* CoAl$_2$ [No. 225]: hybrid DFT (HSE06) volume per atom 15 Å³/atom
* Ti$_3$InN [No. 65]: MACE-MPA-0 (machine-learned potential) formation energy from the elements -0.9 eV per atom
* Au2HgTe2 [Pmmn]: DFT-PBEsol (remark: doubtful) DOS near E$_F$ (about ±0.2 eV) 0.396 states/eV per atom
* CaAl2Se4 [I-4]: PET-OMat-S (machine-learned potential) formation energy from the elements -1.2 eV per atom
* MgSnS2 [P63mc]: r2SCAN+rVV10 wavenumber of the lowest-lying optical phonon at the Brillouin zone centre (negative if imaginary) 26.55 cm⁻¹
* NaSc₂BiO₆ (sodium scandium bismuth oxide) [R3]: HISS computed minimum vertical band gap 3.979 eV
* Hf$_3$Ti$_2$In [No. 65], P = 1.5 GPa: PET-MAD-S 1.6 (machine-learned potential) wavenumber of the lowest-lying optical phonon at the Brillouin zone centre (negative if imaginary) 100.6 cm⁻¹
* HfZr$_3$Ta$_2$Nb$_2$Ge$_4$ [No. 5]: hybrid DFT (HSE06) volume per atom 18 Å³/atom
* W [Im-3m], +1% uniaxial strain along [111], other dimensions held: DFT (r2SCAN) in-plane ρ$_0$ × λ (⊥ c) 9.021 10⁻¹⁶ Ω m², ρλ along the c-axis 9.182 10⁻¹⁶ Ω m², elastic strain energy 2.063 meV per atom, uniaxial tensile stress (negative in compression) 4.433 GPa
* CuAu-ordered Ga$_2$PAs: DFT-PBEsol (remark: without LO-TO splitting) ω$_{max}$(Γ) 343 cm⁻¹
* Sn$_4$SiGe$_3$Se$_{12}$ [No. 1]: r2SCAN+rVV10 volume per atom 27 Å³/atom
* LaSc$_3$InN$_5$ [No. 44]: PET-OMAD-S (machine-learned potential) (remark: without LO-TO splitting) ω$_{max}$(Γ) 582 cm⁻¹
* GaAlB2N4 [Cm], -0.8% biaxial strain in the (100) plane: WC computed minimum vertical band gap 4.061 eV
* NaNiO$_2$ [No. 14]: DFT-PBEsol formation energy from the elements -1.2 eV per atom
* Rb$_2$ZnGeSe$_4$ [No. 121], -1% (100) biaxial strain: BEEF-vdW computed minimum vertical band gap 1.975 eV
* Ca$_2$SbBr [No. 123]: hybrid DFT (HSE06) (remark: doubtful: it includes the strain energy of another functional's geometry) formation energy from the elements -1.5 eV per atom